First-principles data

Calculations on C2 Nb1 Ti1 [P4/mmm] with r2SCAN meta-GGA yield a bulk modulus of 291 GPa. Calculations on ZnSn3Te4 [Pm-3m] with DFT (PBE) yield a bulk modulus of 42 GPa. With DFT (PBE), we obtain for Pd [Fm-3m] a bulk modulus of 169 GPa. As measured, it has a bulk modulus of 180.8 GPa (fcc). Calculations on Ba1 Mg2 Sb2 [P-3m1] with MACE-MPA-0 (machine-learned potential) yield a bulk modulus of 39 GPa.